Calculations on ZnO (P63mc) at a doping level of 1.2×10²¹ cm⁻³ (2.78% substitution of Zn by Zr) (regularly spaced neutral dopants, constrained to the pristine r2SCAN cell, no SO coupling) with LAK on r²SCAN geometries (remark: not checked against measurements) yield a number of free electrons donated by each dopant atom of 2.
Calculations on the reaction SiHI2* → SiHI* + I* on Si-terminated TaSi2(10-12) with optB88-vdW//rev-vdW-DF2 (remark: not checked against measurements; the surface itself rearranges) yield a reaction energy relative to isolated adsorbed species, without coadsorbate interactions of -0.69 eV.
Calculations on the reaction MoCl5 → MoCl4* + Cl* at a full inhibitor layer of (dimethylamino)trimethylsilane (bound by SiMe3(NMe2) + H* → SiC3H9* + C2H7N; 2.5 per nm²), less one molecule per cell, on amorphous HfO2 surface with an OH density of 6.7 nm⁻² (surface cell area 1.19 nm², p = 10 Pa) with transition-state theory on r²SCAN+rVV10 (remark: not checked against measurements; one patch of a glass that a learned potential made; with estimated vibrations) yield a lg(A/s⁻¹) for the forward reaction of the adsorbed reactant, T = 400 °C of 13.2 and a log10 of the first-order rate constant for reaction of the adsorbed species, in s⁻¹, at 400 °C of -0.4.
With ωB97M-V/SMD//B3LYP-D4 with no outer waters, we obtain for Ti(C6H5O7)(OH)3²⁻ (aq) (distorted octahedral, singlet, ligand bound by 1 alcohol O and 2 carboxyl O, protonated at carboxyl O; ligand, in any protonation state: citrate) an IAO-derived charge on the titanium atom of 1.45 e, an intrinsic atomic orbital charge on the citrate ligand of -2.13 e, an average IAO charge per hydroxide ligand of -0.44 e and a net atomic charge of the most positive H from IAO population analysis of 0.394 e.